compound  space group  functional  high-frequency dielectric constant ε_∞ (r2SCAN)
RbBiO2  C2/c  r²SCAN  3.57
tetragonal silver mercury iodide  -  r²SCAN  5.24
defect chalcopyrite cadmium indium telluride  -  r²SCAN  8.46
K2HfP2  Ibam  r²SCAN  5.29